Computed values

Crystal & Space group & Functional & Result \\
\hline
VLiCs2I6 & #164 & r2SCAN & cell volume per atom 40.2 Å³ per atom \\
ordered CdS0.8Se0.2 & #87 & PBEsol & VRH shear modulus G 37.14 GPa; polycrystalline Young's modulus (Hill) 96.64 GPa; stiffness matrix element C11 136.3 GPa; stiffness matrix element C12 55.68 GPa; stiffness matrix element C13 50.98 GPa; stiffness matrix element C33 140.2 GPa \\